DFT results

Ge2Te5 (R-3m) by optB86b-vdW → magnetic moment 0.0 μB per atom
CsSbTe (P21/m) by PBEsol → magnetic moment 0.0 μB per atom
GaV3O9 (C2/c) by r2SCAN → formation energy -2.4 eV per atom
MgHBr (R3̄m, No. 166) by HSE06 → computed band gap 3.5 eV
GaAlO₃ (P6₃/mmc, No. 194), temperature: 300, grain: 20 by Boltzmann equation in PET-MAD, on a structure that the potential relaxed and DFT didn't → mean lattice thermal conductivity in grains of 20 nm at 300 K by the Boltzmann equation in a learned potential 6.22 W/(m K)
Bi7Te10I (P3m1) by r²SCAN+rVV10 → magnetic moment 0.0 μB per atom
ZnAlAsSe (P3m1, No. 156) by r2SCAN → volume 23 Å³ per atom
KBaBi (F-43m) by r2SCAN → electronic permittivity by r2SCAN 6.06